DFT results

Crystal & Space group & Case & Functional & Mean surface energy [J/m²] & Mean tensile surface stress averaged over directions [N/m] \\
\hline
TiNbFe4 & F-43m & (111) surface, ending in 3 Fe over Nb and, on the other side, ending in Ti over Fe & r²SCAN & 2.67 & 1.3 \\
Al₂GaN₃ & Cm, monoclinic & (001) face, Al-terminated, with N, N, Ga, Al, N and N beneath and, on the other side, Ga-terminated, with N, N, Al and Al beneath & r²SCAN & 3.21 & -0.3 \\
In₂Y₃Ca & Pmma, orthorhombic & (001) face, YIn-terminated, with YIn and 2 Y beneath and, on the other side, terminated by 2 Ca, with YIn beneath & r²SCAN & 1.05 & 0.8 \\
NiNb₄Si & P4/mcc, tetragonal & (100) face, Ni-terminated, with Nb beneath and, on the other side, Nb-terminated, with Nb and Si beneath & r²SCAN & 2.76 & 3.4 \\
TiW3 & P4/mmm & (110) surface, ending in 2 W over TiW and, on the other side, ending in TiW over 2 W & r²SCAN & 3.49 & 1.1 \\
NiCr₃S₆O₂₄ & R3, rhombohedral & (101̄1) face, terminated by O (out of SO), with O, S (out of SO) and O beneath and, on the other side, terminated by O (out of SO), with Ni, S (out of SO) and 2 O beneath & r²SCAN & 0.96 & -0.1 \\
dizirconium silicide & I4/mcm, tetragonal & (110) face, Zr-terminated, with 2 Si beneath and, on the other side, terminated by 2 Zr, with Zr beneath & r²SCAN & 2.32 & 1.9 \\
bismuth sulphide & C2/m, monoclinic & (001) face, Bi-terminated, with S beneath and, on the other side, S-terminated, with Bi beneath & r²SCAN+rVV10 & 0.50 & 0.0 \\